Computed values

With r2SCAN+U, we obtain for Zn3CoO4 (Pmc21) an energy of formation of -1.59 eV per atom.
With r2SCAN+rVV10, we obtain for Ge2MoS7 (P2) an energy of formation of -0.47 eV per atom.
Calculations on ZnBeSe2 (Pna21) with r2SCAN yield an energy of formation of -0.88 eV per atom.
With r2SCAN+rVV10, we obtain for Mn$_{2}$Sn (P4/nmm, no. 129) an energy of formation of -0.06 eV per atom.
With r2SCAN, we obtain for CaNb$_{6}$Ga (Cmcm, no. 63) an energy of formation of -0.11 eV per atom.
Calculations on GaSn$_{2}$Sb (Pmm2, no. 25) with r2SCAN+rVV10 yield an energy of formation of -0.06 eV per atom.
With r2SCAN+D4, we obtain for tellurium dioxide (I-42d, no. 122) an energy of formation of -1.02 eV per atom. Measurements on TeO2 (P41212) find a formation enthalpy of -321 kJ/mol (298 K).
Calculations on HfMn (Pm-3m, no. 221) with r2SCAN yield an energy of formation of 0.00 eV per atom.
With r2SCAN, we obtain for MnCoNi$_{2}$Al$_{2}$ (P4/mmm, no. 123) an energy of formation of -0.49 eV per atom.
Calculations on Ta$_{24}$Os$_{5}$Au$_{3}$ (Im-3, no. 204) with r2SCAN yield an energy of formation of -0.28 eV per atom.
Calculations on DyZr$_{3}$N$_{2}$ (C2/m, no. 12) with r2SCAN yield an energy of formation of -1.31 eV per atom.
Calculations on La$_{5}$HgAs$_{2}$O (I4/mcm, no. 140) with r2SCAN yield an energy of formation of -1.60 eV per atom.